DFT results

Calculations on a surface Si atom (bonded to Si and 2 Ge, and to F of the adsorbate; 0.4 Å below the adsorbate-free surface's top heavy atom) beside reacted SF6 (split into F3S (on Ge), F (on Ge) and 2 × F (on Si)) on Si0.5Ge0.5(100)-p(2×2) (clean, asymmetric-dimer model) (adsorbed at a surface density of 0.82 × 10¹⁴ per cm²) with r2SCAN+rVV10 (remark: one random arrangement of the alloy; other products may be lower) yield an internuclear distance of the silicon-silicon bond of 2.36 Å, a Si-Ge bond length (min) of 2.39 Å, a maximum bond distance r_max(Si–Ge) of 2.46 Å and a Si–F bond length to the adsorbate of 1.60 Å.